DFT results

Sr2Sn3Bi3 in P-62m by r2SCAN+rVV10 → number of electrons in occupied 5s states per Sn atom 1.7, tin 5s band centre (filled states only, Fermi level at zero) -6.74 eV, number of electrons in occupied 5p states per Sn atom 2.4, number of electrons in occupied 6s states per Bi atom 1.8, bismuth 6s band centre (filled states only, Fermi level at zero) -10.66 eV, number of electrons in occupied 6p states per Bi atom 3.8
C11H13NO3 in P2_1 by r2SCAN+rVV10 → number of electrons in occupied 2p states per C atom 2.8, centre of gravity of the occupied C 2p states with respect to the top of the valence band -4.39 eV, number of electrons in occupied 1s states per H atom 0.7, centre of gravity of the occupied H 1s states with respect to the top of the valence band -5.17 eV, number of electrons in occupied 2p states per O atom 4.4, centre of gravity of the occupied O 2p states with respect to the top of the valence band -3.42 eV
C12H36Cl2P4W in I-42m by r2SCAN+rVV10 → number of electrons in occupied 3p states per Cl atom 5.5, centre of gravity of the occupied Cl 3p states with respect to the top of the valence band -3.65 eV
Hf6MnTe2 in P-62m by DFT-r2SCAN → number of electrons in occupied 5p states per Te atom 4.1, tellurium 5p band centre (filled states only, Fermi level at zero) -5.51 eV
Mn2RuAl in F-43m by DFT-r2SCAN → number of electrons in occupied 3d states per Mn atom 5.6, manganese 3d band centre (filled states only, Fermi level at zero) -3.16 eV, number of electrons in occupied 4d states per Ru atom 7.6, ruthenium 4d band centre (filled states only, Fermi level at zero) -2.64 eV, number of electrons in occupied 3p states per Al atom 2.6, aluminum 3p band centre (filled states only, Fermi level at zero) -3.62 eV
Zr2NiAs in P2_1/m by DFT-r2SCAN → number of electrons in occupied 4p states per As atom 3.8, arsenic 4p band centre (filled states only, Fermi level at zero) -4.18 eV
KCaCuF6 in Imma by DFT-r2SCAN → number of electrons in occupied 3p states per K atom 6.0, centre of gravity of the occupied K 3p states with respect to the top of the valence band -9.87 eV, number of electrons in occupied 3d states per Cu atom 8.7, centre of gravity of the occupied Cu 3d states with respect to the top of the valence band -3.50 eV, number of electrons in occupied 2p states per F atom 5.7, centre of gravity of the occupied F 2p states with respect to the top of the valence band -2.04 eV
Ni2RuRh2 in P-3m1 by DFT-r2SCAN → number of electrons in occupied 3d states per Ni atom 8.8, nickel 3d band centre (filled states only, Fermi level at zero) -2.13 eV, number of electrons in occupied 4d states per Ru atom 7.1, ruthenium 4d band centre (filled states only, Fermi level at zero) -3.31 eV, number of electrons in occupied 4d states per Rh atom 8.2, rhodium 4d band centre (filled states only, Fermi level at zero) -3.27 eV
RbBePaSe4 in P2_1/m by r2SCAN+rVV10 → number of electrons in occupied 4p states per Rb atom 6.0, centre of gravity of the occupied Rb 4p states with respect to the top of the valence band -10.95 eV, number of electrons in occupied 6d states per Pa atom 2.7, number of electrons in occupied 5f states per Pa atom 1.6, centre of gravity of the occupied Pa 5f states with respect to the top of the valence band -1.67 eV, number of electrons in occupied 4p states per Se atom 4.4
Sc8C3OSe3 in R-3m by DFT-r2SCAN → number of electrons in occupied 3d states per Sc atom 1.7, scandium 3d band centre (filled states only, Fermi level at zero) -2.83 eV, number of electrons in occupied 2p states per C atom 3.5, carbon 2p band centre (filled states only, Fermi level at zero) -2.57 eV, number of electrons in occupied 2p states per O atom 5.0, oxygen 2p band centre (filled states only, Fermi level at zero) -5.91 eV
LaNi2GaSn in P4/nmm by DFT-r2SCAN → number of electrons in occupied 5p states per Sn atom 3.0, tin 5p band centre (filled states only, Fermi level at zero) -2.78 eV
Ag2VO2(PO4) in C2/m by DFT-r2SCAN → number of electrons in occupied 2p states per O atom 4.9, centre of gravity of the occupied O 2p states with respect to the top of the valence band -3.61 eV
HfTiCu2Si4 in P4mm by DFT-r2SCAN → number of electrons in occupied 5d states per Hf atom 3.4, hafnium 5d band centre (filled states only, Fermi level at zero) -2.61 eV, number of electrons in occupied 3d states per Ti atom 3.2, titanium 3d band centre (filled states only, Fermi level at zero) -1.90 eV, number of electrons in occupied 3d states per Cu atom 9.7, copper 3d band centre (filled states only, Fermi level at zero) -3.71 eV
Y3Ag4Ga4 in Immm by DFT-r2SCAN → number of electrons in occupied 4d states per Y atom 2.1, yttrium 4d band centre (filled states only, Fermi level at zero) -2.26 eV, number of electrons in occupied 4d states per Ag atom 9.7, silver 4d band centre (filled states only, Fermi level at zero) -5.28 eV, number of electrons in occupied 4s states per Ga atom 1.2, gallium 4s band centre (filled states only, Fermi level at zero) -6.61 eV
La2SiO4(CO3) in P-1 by DFT-r2SCAN → number of electrons in occupied 2p states per C atom 1.4, centre of gravity of the occupied C 2p states with respect to the top of the valence band -6.04 eV, number of electrons in occupied 2p states per O atom 4.8, centre of gravity of the occupied O 2p states with respect to the top of the valence band -2.51 eV
K3Cm(PO4)2 in P2_1/m by DFT-r2SCAN → number of electrons in occupied 3p states per P atom 1.1, centre of gravity of the occupied P 3p states with respect to the top of the valence band -5.03 eV, number of electrons in occupied 2p states per O atom 5.0, centre of gravity of the occupied O 2p states with respect to the top of the valence band -2.69 eV
Rh2AuSn2 in P4/mbm by DFT-r2SCAN → number of electrons in occupied 5p states per Sn atom 2.6, tin 5p band centre (filled states only, Fermi level at zero) -4.10 eV
BaSrMgAsP in Cmc2_1 by r2SCAN+rVV10 → number of electrons in occupied 5p states per Ba atom 6.0, centre of gravity of the occupied Ba 5p states with respect to the top of the valence band -13.13 eV, number of electrons in occupied 4s states per As atom 1.8, centre of gravity of the occupied As 4s states with respect to the top of the valence band -9.42 eV, number of electrons in occupied 4p states per As atom 5.0, centre of gravity of the occupied As 4p states with respect to the top of the valence band -1.32 eV
TiWMoMn in F-43m by DFT-r2SCAN → number of electrons in occupied 3d states per Ti atom 2.9, titanium 3d band centre (filled states only, Fermi level at zero) -1.80 eV, number of electrons in occupied 5d states per W atom 4.9, tungsten 5d band centre (filled states only, Fermi level at zero) -2.64 eV, number of electrons in occupied 4d states per Mo atom 5.5, molybdenum 4d band centre (filled states only, Fermi level at zero) -2.33 eV
C28H18Br4CuF2N2O2 in C2 by r2SCAN+rVV10 → number of electrons in occupied 2p states per F atom 5.3, centre of gravity of the occupied F 2p states with respect to the top of the valence band -6.25 eV
YZr2Rh3 in P4/mmm by DFT-r2SCAN → number of electrons in occupied 4d states per Y atom 2.0, yttrium 4d band centre (filled states only, Fermi level at zero) -2.47 eV, number of electrons in occupied 4d states per Zr atom 2.9, zirconium 4d band centre (filled states only, Fermi level at zero) -3.17 eV, number of electrons in occupied 4d states per Rh atom 8.3, rhodium 4d band centre (filled states only, Fermi level at zero) -3.05 eV
ZnMnIn2F6 in Fm-3m by r2SCAN+U → number of electrons in occupied 3d states per Zn atom 10, centre of gravity of the occupied Zn 3d states with respect to the top of the valence band -4.74 eV, number of electrons in occupied 3d states per Mn atom 5.1, centre of gravity of the occupied Mn 3d states with respect to the top of the valence band -1.97 eV, number of electrons in occupied 5s states per In atom 1.9, centre of gravity of the occupied In 5s states with respect to the top of the valence band -1.36 eV
InHf2(PO4)3 in R-3c by DFT-r2SCAN → number of electrons in occupied 3p states per P atom 1.0, centre of gravity of the occupied P 3p states with respect to the top of the valence band -5.86 eV, number of electrons in occupied 2p states per O atom 5.0, centre of gravity of the occupied O 2p states with respect to the top of the valence band -3.50 eV
BaNi2(AsO4)2 in R-3 by r2SCAN+U → number of electrons in occupied 4p states per As atom 1.2, centre of gravity of the occupied As 4p states with respect to the top of the valence band -4.89 eV, number of electrons in occupied 2p states per O atom 5.1, centre of gravity of the occupied O 2p states with respect to the top of the valence band -2.70 eV